Simulation summary

GGA-PBEsol run on Mn6Al2GaB6 in C2/m finished: average nearest-neighbor distance around Al (CN = 2) = 2.271 Å, average nearest-neighbor distance around Ga (CN = 2) = 2.304 Å